{"compound": "WRuNi2", "space_group": "P4/mmm", "method": "HSE", "near-Fermi-level density of states (DOS, window half-width ≈ 0.4 eV) [states/eV per atom]": 0.496}